DFT results

compound & symmetry & case & method & remark & result \\
\hline
the intermediate in the aqueous cleavage of the Si-Si bond of SiH(SiH3)(OH)-SiH3 (a cluster model of silicon) by water (helped by H3PO4) & - & 3 further explicit waters, etchant at 1 mol/L, associative path; at this point: adduct & B3LYP-D4/C-PCM & - & Si–Si distance to the leaving group 2.359 angstrom \\
aqueous [MoO2(C2HO4)2(H2O)2] & - & distorted octahedral, singlet, ligand bound by 2 carboxyl O, protonated at carboxyl O ×2; ligand, in any protonation state: oxalate & ωB97M-V/SMD//B3LYP-D4 with no outer waters & - & min. WBI, Mo–O(ligand carboxyl) 0.49; highest WBI among the bonds from Mo to the ligand's carboxyl O atoms 0.53; Wiberg bond order, Mo–oxo (minimum) 1.84; largest Mo=O Wiberg bond index 1.86; WBI_min(Mo–OH2) 0.19; highest Wiberg bond index (WBI) between Mo and a coordinated water molecule 0.24 \\
LiLaSn2 & Cmcm & r2SCAN structure, axes c < a < b & r2SCAN with spin–orbit coupling + Boltzmann transport with a constant mean free path & the same calculation in r2SCAN missed its lab check; so anisotropic that a polycrystal's value can lie far from the mean & ordinary R_H at 295 K (H ∥ a, low-field limit, negative if electron-like) -30.5 ×10⁻¹⁰ m³/C; weak-field ordinary Hall coefficient at 295 K with the magnetic field along the b axis 2.07 ×10⁻¹⁰ m³/C; low-field ordinary R_H (295 K, H ∥ c) -20.9 ×10⁻¹⁰ m³/C; direction-averaged ordinary low-field Hall coefficient R_H at 295 K (negative for electrons) -16.4 ×10⁻¹⁰ m³/C \\
(-111)-oriented monoclinic HfO2 after surface hydroxylation (2.3 × 10¹⁴ terminal and 2.3 × 10¹⁴ bridging OH groups/cm²) & - & surface Hf atom (bonded to 6 O and H, and to C of the adsorbate; 1.8 Å below the adsorbate-free surface's top heavy atom) beside the adsorbed product of the step O-H* + Hf(MeCp)2Me(OMe) → O-Hf(MeCp)Me(OMe)* + MeCpH, coverage 0.76 per nm² & HSE06 ΔSCF on r2SCAN+rVV10 geometries & its lab check passed, but had no case like this; its calibration, in a metal, may not carry over; the product may have lower forms; less sure for a transition metal in a compound & Hf 4f7/2 core ionization energy (relative to the vacuum level of the surface with no adsorbate, calibrated using one experimental peak) 21.46 eV \\
gas-phase reaction SiH(CH3)3 → Si(CH3)2 + CH4 & - & - & ωB97M(2)//PBE0-D3(BJ) & the same calculation in ωB97M-V missed its lab check on main-group barriers & activation enthalpy at 298 K (one step) 322.5 kJ mol⁻¹ \\
wurtzite GaN & P63mc & vacancy of Ga next to interstitial H, net spin 2 μB at charge 0 and 1 μB at charge -1 & DD-r2SCAN & the spin is unsure; such values missed their lab check & Franck–Condon shift d_FC in charge state 0, from the geometry of charge state -1 0.57 eV; mean number of phonons emitted (Huang–Rhys factor) on relaxing in charge state 0 from the charge -1 geometry 14; effective vibrational energy ħΩ of the charge 0 state along the 0/-1 configuration coordinate 35 meV; Franck–Condon shift d_FC in charge state -1, from the geometry of charge state 0 0.65 eV; mean number of phonons emitted (Huang–Rhys factor) on relaxing in charge state -1 from the charge 0 geometry 15; effective vibrational energy ħΩ of the charge -1 state along the 0/-1 configuration coordinate 37 meV \\
diamond cubic Si & Fd-3m & Al on Si's site next to Au on Si's site, net spin 1 μB at charge +1 and 2 μB at charge 0 & HSE06 & the spin is unsure & donor level (+1/0) above E_v 0.15 eV; donor level (+1/0) below E_c 0.99 eV \\
loss of one H atom from adsorbed CHOH to the Ir(211) surface, leaving HCO* and H* & - & - & optB88-vdW//rev-vdW-DF2 & the same calculation in rev-vdW-DF2 missed its lab check & forward barrier E_a,fwd, referenced to the adsorbed reactant 0.68 eV \\
gaseous AlH2Br & - & - & ωB97X-D3(BJ) & - & electric dipole moment 1.27 D \\
amorphous In-Ga-Zn oxide (In:Ga:Zn = 4:1:1) & - & O atom (bonded to 3 In and 1 Ga at 1.92 to 2.35 Å), defect-free, quenched sample 4 & r2SCAN with semicore states & such values missed their lab check; a learned potential made the glass; the sign means little, as η is near 1 & ¹⁷O C_Q 3.22 MHz \\
gas-phase reaction SiI3N(CH3)2 → SiIN(CH3)2 + I2 & - & - & optB88-vdW//PBE0-D3(BJ) & the same calculation in ωB97M-V missed its lab check on main-group barriers; the saddle lies below the separated products & activation enthalpy at 298 K (one step) 213.2 kJ mol⁻¹ \\
dissociation of adsorbed MoCl5 into adsorbed MoCl4 and Cl on B-precovered Mo(110) (23.2 B atoms per nm²) & - & 1.12 nm² cell & harmonic transition-state theory on RPBE//rev-vdW-DF2 & an adsorbed state may be short-lived; the saddle is mainly another motion than the bond's breaking; further bonds break past the saddle & log10 of the reverse reaction rate per site in s⁻¹ at unit coverages and 300 °C -12.1 \\
non-crystalline InGaZnO4 & - & O atom (neighbours Ga at 1.81 Å (which has 4 O), Zn at 1.95 Å (4 O), In at 2.06 Å (4 O); 2.67 Å from the defect) at an O vacancy (charge +1; the missing O was bonded to 2 In and 1 Zn; nearest metals In at 1.9 Å, In at 1.9 Å, Zn at 2.9 Å, Zn at 3.4 Å and Ga at 3.6 Å) & r2SCAN & not checked against measurements; a learned potential made the glass; this form is never the stable one in HSE06 & isotropic ¹⁷O hyperfine constant a_iso -41.9 MHz; smallest-magnitude principal value of the ¹⁷O hyperfine tensor -28.7 MHz; principal ¹⁷O HFCC (middle in magnitude) -28.8 MHz; oxygen-17 principal hyperfine parameter A of largest magnitude -68.3 MHz \\
tetragonal NbP & I41md, #109 & free-standing (112) slab, 0.66 nm thick,, 6 atomic layers, unlike faces with the top one Nb-terminated, 300 K, current along [1-10] & RPBE on rescaled r2SCAN geometries & not checked against measurements; functionals differ widely on its moments & ballistic conductance per unit width 3.48 G₀/nm; ballistic conductance per unit cross-sectional area 0.409 ×10¹⁵ S/m²; specific ballistic conductance (G/A) divided by its bulk value 5.97; conductivity relative to bulk at the same constant relaxation time 2.41; percentage of ballistic conductance carried by majority-spin electrons 53 % \\
180° DW on (010) in o-Hf0.5Zr0.5O2 (Pca21) & - & with the tetragonal pattern reversed and the polar layers in register, which is locally Pbca, cations ordered in planes that alternate along c & LDA on r2SCAN+rVV10 geometries & not checked against measurements & domain wall formation energy per unit area -33 mJ/m²; energy barrier for collective wall migration by one step (O remains in its cation tetrahedron) 525.9 mJ/m² \\
a-Al2O3 with a surface OH coverage of 7.2 per nm² & - & Mo(C6H6)2 adsorbed on a full inhibitor layer of aniline (bound by aniline + OH* → C6H6N* + H2O; 4.5 per nm²), less one molecule per cell,, 1.11 nm² cell, gas at 10 Pa & transition-state theory on r2SCAN+rVV10 & not checked against measurements; a structure isn't fully relaxed; one patch of a glass that a learned potential made; the slab has a lower form; with estimated vibrations & log10 of the equilibrium fractional coverage by the intact molecule at 250 °C, ignoring reactions -6.9 \\
cubic BAs & F-43m & Ga on B's site, neutral, 1e20 defects/cm³ & r2SCAN + T-matrix and Boltzmann transport & this method missed its lab check & mode-averaged phonon-defect scattering rate at ν = 1.5 THz 0.26 ns⁻¹; mode-averaged phonon-defect scattering rate at ν = 2 THz 1.0 ns⁻¹; mode-averaged phonon-defect scattering rate at ν = 3 THz 19 ns⁻¹; mode-averaged phonon-defect scattering rate at ν = 4 THz 130 ns⁻¹; mode-averaged phonon-defect scattering rate at ν = 6 THz 54 ns⁻¹; mode-averaged phonon-defect scattering rate at ν = 8 THz 28 ns⁻¹ \\
glassy Si4O5N2 & - & one He atom, at one cell's lowest site, centred 2.92 Å from the nearest atom of the undisturbed glass, closest contact He to O 2.93 Å, at rest & r2SCAN+rVV10 & a learned potential made the glass & ω_harm of the guest (highest mode, fixed host) 110 cm⁻¹ \\
the gas-phase reaction Al(CH3CH(CH2)CH3)2(N(CH3)2) → Al(CH3CH(CH2)CH2)(CH3CH(CH2)CH3) + HN(CH3)2 & - & - & RPBE//PBE0-D3(BJ) & the same calculation in ωB97M-V missed its lab check on main-group barriers & activation enthalpy at 298 K (one step) 154.4 kJ mol⁻¹ \\
tetragonal TiPbO3 & P4mm, #99 & P-on-Ti substitution (P_Ti) & r2SCAN with HSE06 band edges & this method missed its lab check & highest stable charge q 1 e; lowest stable net charge -1 e \\
reaction CoCp(CO)2(g) + 16/7 Al(CH3)3(g) → CoAl(s) + 9/7 Al(CH3)2Cp(g) + 2 CO(g) + 20/7 CH4(g) & - & - & optB88-vdW//rev-vdW-DF2 & this method missed its lab check, putting depositions too far uphill & electronic energy of reaction -0.89 eV; ΔG_rxn (200 °C, each gas at 1 bar) -2.25 eV; ΔG_rxn (300 °C, each gas at 1 bar) -2.52 eV; ΔG_rxn (400 °C, each gas at 1 bar) -2.78 eV \\
gas-phase reaction GeH3(NEt2) → GeH3(NHEt) + C2H4 & - & - & PBE0-D3(BJ) & not checked against measurements & 298 K reaction enthalpy 85.4 kJ mol⁻¹; molar reaction entropy Δ_rS_m at 298 K and 1 bar 166 J/(mol K) \\
B4C & Cm & F on C's site, on the 2a site with 4 B neighbours at a mean 1.56 Å & r2SCAN with HSE06 band edges & a charge may not be stable; an unsure finite-size correction; the host's gap may be too narrow & transition level (+3/+1) above E_v 0.06 eV; transition level (+3/+1) below E_c 3.74 eV \\
α-cristobalite SiO2(101) surface with 4.9 single silanol groups per nm² & - & band of the Si-O stretch of OH bonded to Hf and Si (mixed with the motion of the slab's own bonds; one mode per cell) at the reacting site after the step O-H* + HfCl4 → O-HfCl3* + HCl, 1.6 nm² cell & rev-vdW-DF2 & the product may have lower forms & avg. bond length (stretching bonds) 1.688 angstrom \\